DFT results

AgTaO3 (space group Pnma), interstitial He by r²SCAN (remark: in a cell of 20 atoms) => binding energy of one added He atom -1.43 eV, volume that one added He atom takes up 5.3 Å³
inverse perovskite Ti3AlN, interstitial helium (He(i)) by r²SCAN => binding energy of one added He atom -3.28 eV, volume that one added He atom takes up 5.2 Å³, change of the cell's net moment with one He atom added 2.22 μB
Sc5Pd4Pt5ZnSn4 (space group No. 160), interstitial helium (He(i)) by r²SCAN (remark: in a cell of 19 atoms) => binding energy of one added He atom -0.91 eV, volume that one added He atom takes up 2.5 Å³
YTi3O6 (space group P-1), interstitial He by r²SCAN => binding energy of one added He atom -0.34 eV, volume that one added He atom takes up 6.1 Å³, change of the cell's net moment with one He atom added 0.00 μB
Ac2Hf2O7 (space group No. 227), interstitial helium (He(i)) by r²SCAN => binding energy of one added He atom -0.87 eV, volume that one added He atom takes up 2.2 Å³, change of the cell's net moment with one He atom added 0.00 μB
rutile hafnia, interstitial helium (He(i)) by r²SCAN (remark: in a cell of 12 atoms) => binding energy of one added He atom -1.45 eV, volume that one added He atom takes up 1.3 Å³
Sc4TaC4 (space group No. 166), interstitial helium (He(i)) by r²SCAN => binding energy of one added He atom -0.79 eV, volume that one added He atom takes up -0.2 Å³, change of the cell's net moment with one He atom added 0.90 μB
Zr6Sn2C (space group No. 14), interstitial helium (He(i)) by r²SCAN => binding energy of one added He atom -1.67 eV, volume that one added He atom takes up 4.4 Å³, change of the cell's net moment with one He atom added 0.00 μB
KNbN2 (space group No. 61), interstitial helium (He(i)) by r²SCAN => binding energy of one added He atom -0.45 eV, volume that one added He atom takes up -6.9 Å³, change of the cell's net moment with one He atom added 0.00 μB
MgHf4Nb6Sn4C8 (space group No. 10), interstitial helium (He(i)) by r²SCAN => binding energy of one added He atom -0.57 eV, volume that one added He atom takes up 4.8 Å³
CaNb2O4 (space group Cmm2), interstitial He by r²SCAN => binding energy of one added He atom -0.49 eV, volume that one added He atom takes up 2.0 Å³, change of the cell's net moment with one He atom added 0.00 μB
GaAlN2 (space group No. 65), interstitial helium (He(i)) by r²SCAN => binding energy of one added He atom -1.73 eV, volume that one added He atom takes up 3.0 Å³, change of the cell's net moment with one He atom added 0.00 μB
HfNiAs (space group No. 194), interstitial helium (He(i)) by r²SCAN (remark: in a cell of 36 atoms) => binding energy of one added He atom -1.55 eV, volume that one added He atom takes up 3.4 Å³
Lu4Al2C5 (space group No. 10), interstitial helium (He(i)) by r²SCAN (remark: in a cell of 44 atoms) => binding energy of one added He atom -0.94 eV, volume that one added He atom takes up 0.3 Å³
LuV6S8 (space group P2/m), interstitial He by r²SCAN => binding energy of one added He atom -0.44 eV, volume that one added He atom takes up 4.4 Å³, change of the cell's net moment with one He atom added 0.00 μB
Ta4AlC3 MAX phase, interstitial helium (He(i)) by r²SCAN (remark: in a cell of 48 atoms) => binding energy of one added He atom -3.20 eV, volume that one added He atom takes up 8.2 Å³
Nb5Ga2C4 (space group No. 194), interstitial helium (He(i)) by r²SCAN => binding energy of one added He atom -1.72 eV, volume that one added He atom takes up 3.9 Å³, change of the cell's net moment with one He atom added 0.00 μB
NaSc3Ga4Hf2N10 (space group No. 160), interstitial helium (He(i)) by r²SCAN => binding energy of one added He atom -0.88 eV, volume that one added He atom takes up 3.7 Å³, change of the cell's net moment with one He atom added 0.00 μB
Hf10Ga3C6 (space group Pm), interstitial He by r²SCAN => binding energy of one added He atom -1.08 eV, volume that one added He atom takes up 6.1 Å³, change of the cell's net moment with one He atom added 0.68 μB
Ta2Ni4Ir3Al6 (space group No. 160), interstitial helium (He(i)) by r²SCAN => binding energy of one added He atom -1.41 eV, volume that one added He atom takes up 3.0 Å³, change of the cell's net moment with one He atom added 0.00 μB
RbLaO(CO3) (space group No. 187), interstitial helium (He(i)) by r²SCAN (remark: in a cell of 21 atoms) => binding energy of one added He atom -0.14 eV, volume that one added He atom takes up 0.8 Å³
Sc2Hf6N9 (space group P-31m), interstitial He by r²SCAN => binding energy of one added He atom -0.68 eV, volume that one added He atom takes up 1.9 Å³, change of the cell's net moment with one He atom added 0.00 μB
ZrSi2-type hafnium disilicide, interstitial helium (He(i)) by r²SCAN => binding energy of one added He atom -3.30 eV, volume that one added He atom takes up 8.3 Å³, change of the cell's net moment with one He atom added 0.00 μB
Sc2Hf3N6 (space group No. 12), interstitial helium (He(i)) by r²SCAN => binding energy of one added He atom -0.71 eV, volume that one added He atom takes up 1.9 Å³, change of the cell's net moment with one He atom added 0.00 μB
OsSi2 (osmium disilicide) (space group No. 64), interstitial helium (He(i)) by r²SCAN => binding energy of one added He atom -1.98 eV, volume that one added He atom takes up 3.5 Å³, change of the cell's net moment with one He atom added 0.00 μB
Hf6Ge11 (space group No. 1), interstitial helium (He(i)) by r²SCAN (remark: in a cell of 17 atoms) => binding energy of one added He atom -1.15 eV, volume that one added He atom takes up 3.3 Å³
NaTa7Sn2C6 (space group No. 164), interstitial helium (He(i)) by r²SCAN => binding energy of one added He atom -1.17 eV, volume that one added He atom takes up 5.1 Å³, change of the cell's net moment with one He atom added 0.00 μB
Hf3Zr5N2 (space group No. 72), interstitial helium (He(i)) by r²SCAN => binding energy of one added He atom -2.32 eV, volume that one added He atom takes up 6.7 Å³, change of the cell's net moment with one He atom added 0.00 μB
Sc6W3Sn2C6 (space group P-31m), interstitial He by r²SCAN (remark: in a cell of 17 atoms) => binding energy of one added He atom -0.67 eV, volume that one added He atom takes up 2.8 Å³
Mg2Ta5C6 (space group R-3m), interstitial He by r²SCAN => binding energy of one added He atom -1.67 eV, volume that one added He atom takes up 5.1 Å³, change of the cell's net moment with one He atom added 0.00 μB
Sc2Zr3N6 (space group No. 12), interstitial helium (He(i)) by r²SCAN (remark: in a cell of 22 atoms) => binding energy of one added He atom -0.61 eV, volume that one added He atom takes up 1.8 Å³
Hf2AlC MAX phase, interstitial helium (He(i)) by r²SCAN => binding energy of one added He atom -1.81 eV, volume that one added He atom takes up 4.7 Å³, change of the cell's net moment with one He atom added 0.00 μB